tungsten at the (10-12)[1-210] symmetric tilt grain boundary in hcp ruthenium, substituting on the most compressed Ru site, one solute atom per 0.69 nm² | r²SCAN (remark: this method missed its lab check) | segregation energy from substitutional solution in bulk ruthenium (negative when the solute is bound) -0.02 eV